First-principles data

formula  symmetry  system  observed  method  remark  result
ordered WS$_{0.5}$Se$_{1.5}$  P3m1  Br dopant on a S site ($\mathrm{Br_{S}}$), sublattice concentration 1/4  -  PBE+D3(BJ)  -  computed widest gap near the Fermi level 0.627 eV; computed gap between filled and empty levels 0.000 eV
OPaS  F$\bar{4}$3m  (110) face, film 4.2 angstroms in thickness  -  PBEsol  doubtful: the cells may differ in a second way, such as a distortion that only some of them made, so their differences needn't come from the stated change  work function 3.72 eV
TeZn  -  (110) face, film 4.4 angstroms in thickness  surface energy 0.56 J/m² ((110) face, fracture energy, fracture experiments)  PBE  -  surface energy 0.19 J/m²
MgY$_2$  R32  neutral vacant Mg site ($\mathrm{Va_{Mg}}$), 24 atoms/cell  -  LDA  -  density of states within about 0.4 eV of the Fermi level 1.302 states/eV per atom